DFT results

DFT-r2SCAN predicts that YPd in Cmcm has a phonon-limited resistivity at 300 K along the most conductive direction (r2SCAN) of 10.88 μΩ·cm.